## (0001)-oriented β-Si3N4 with 6.0 NH2 and 6.0 NH surface species per nm², band of the scissor of NH2 bonded to Hf and Si (2 modes per cell) at the reacting site after the step N-H* + N-HfCl3* → (N)2HfCl2* + HCl (earlier: HfCl4 binds at N-H and loses Cl as HCl), 1.5 nm² per periodic cell
rev-vdW-DF2 results
remark: such values missed their lab check in r2SCAN+rVV10; the product may have lower forms
harmonic band position averaged over modes with intensities as weights: 1511 cm⁻¹

## H-terminated 4H-SiC(0001) (one H per surface Si atom), band of the rock of CH3 bonded to N (mixed with the antisymmetric N-C stretch of CH3 bonded to N; the 3rd highest in wavenumber of 3 such; 6 modes per cell) at the reacting site after the step Si-H* + Hf(NMe2)4 → Si-Hf(NMe2)3* + HNMe2, 1.0 nm² per periodic cell
r2SCAN+rVV10 results
remark: the product may have lower forms
harmonic band position averaged over modes with intensities as weights: 1073 cm⁻¹
harmonic wavenumber with deuterium substituted for hydrogen: 828 cm⁻¹

## Mo(110) with no preadsorbed species, band of the symmetric C-H stretch of CH3 bonded to three Mo (one mode per cell) at the reacting site after the step GaMe3 → GaMe2* + Me*, 1.1 nm² per periodic cell
GGA-PBEsol results
remark: such values missed their lab check in r2SCAN+rVV10; the product may have lower forms
harmonic normal-mode frequency: 2625 cm⁻¹

## hydroxylated (101) face of α-cristobalite SiO2 with 4.9 OH nm⁻² present as single silanols, band of the antisymmetric Si-O stretch of O bonded to two Si (one mode per cell) at the reacting site after the step O-H* + SiMe2(NMe2)2 → O-SiMe(NMe2)2* + CH4, 1.6 nm² per periodic cell
GGA-PBEsol results
remark: such values missed their lab check in r2SCAN+rVV10; the product may have lower forms
harmonic normal-mode frequency: 1093 cm⁻¹

## cubic BAs (F-43m, No. 216), pair made of an arsenic-on-boron antisite and the hydrogen interstitial, charge 0, C3v symmetry, local vibrational mode: the highest of 2, mainly a stretch of As-H
PBEsol at r2SCAN's lattice results
harmonic frequency calculated in the 64-atom host supercell with one k-point: 1683 cm⁻¹

## sapphire (Al2O3), pair made of oxygen-site carbon and oxygen-site nitrogen, charge +2, C1 symmetry, local vibrational mode: the highest of 2, shared by the defect's C and N
RPBE at r2SCAN's lattice results
remark: its lab check passed, but had no case like this
mode frequency (harmonic): 1114 cm⁻¹

## AlN(10-10) passivated with one OH group on every outermost Al and one H atom on every outermost N, band of the antisymmetric Mo-O stretch of O bonded to Mo (mixed with the bend of NH bonded to three Al; one mode per cell) at the reacting site after the step O-H* + MoO2Cl2 → O-MoO2Cl* + HCl, 0.9 nm² per periodic cell
r2SCAN+rVV10 results
remark: the product may have lower forms
harmonic normal-mode frequency: 968 cm⁻¹
harmonic wavenumber with deuterium substituted for hydrogen: 963 cm⁻¹

## wurtzite GaN, pair made of gallium-site boron and a nitrogen interstitial, charge +1, Cs symmetry, local vibrational mode: the 2nd highest of 8
HSE06 at r2SCAN's lattice results
mode frequency (harmonic): 827 cm⁻¹

## hydroxylated (-111)-oriented monoclinic HfO2 surface with 2.3 × 10¹⁴ terminal and 2.3 × 10¹⁴ bridging OH per cm², band of the bend of OH bonded to Al and Hf (the higher in wavenumber of 2 such; one mode per cell) at the reacting site after the step O-H* + AlMe3 → O-AlMe2* + CH4, 1.3 nm² per periodic cell
r2SCAN+rVV10 results
remark: such values missed their lab check in r2SCAN+rVV10; the product may have lower forms
harmonic normal-mode frequency: 967 cm⁻¹
harmonic wavenumber with deuterium substituted for hydrogen: 736 cm⁻¹

## hexagonal La2O3 (P-3m1), Si on La's site next to interstitial H, charge 0, Cs symmetry, local vibrational mode: the 6th highest of 7
r²SCAN results
remark: its lab check passed, but had no case like this
mode frequency (harmonic): 792 cm⁻¹
wavenumber ν̃ in the harmonic approximation (Si-30 replacing Si-28 on the defect's Si site): 788 cm⁻¹
¹⁸O-labelled mode wavenumber in the harmonic approximation (label replacing one ¹⁶O at 1.68 Å from the Si of the defect): 779 cm⁻¹

## Rh(111) with no preadsorbed species, band of the umbrella of CH3 bonded to Al (one mode per cell) at the reacting site after the step AlMe3 → AlMe2* + Me*, 1.0 nm² per periodic cell
rev-vdW-DF2 results
remark: such values missed their lab check in r2SCAN+rVV10; the product may have lower forms
harmonic normal-mode frequency: 1167 cm⁻¹

## amorphous InGaZnO4 with 6.9 OH per nm², band of the Si-Cl stretch of Cl bonded to Si (mixed with the Si-Si stretch of Si bonded to three Cl and Si; the higher in wavenumber of 2 such; one mode per cell) at the reacting site after the step O-H* + O-Si(SiCl3)Cl2* → (O)2Si(SiCl3)Cl* + HCl (earlier: Si2Cl6 binds at O-H and loses Cl as HCl; SiCl3 = trichlorosilyl), 1.2 nm² cell
r2SCAN+rVV10 results
remark: such values missed their lab check in r2SCAN+rVV10; one small patch, and a learned potential made the glass; the product may have lower forms
harmonic normal-mode frequency: 603 cm⁻¹
harmonic wavenumber with deuterium substituted for hydrogen: 603 cm⁻¹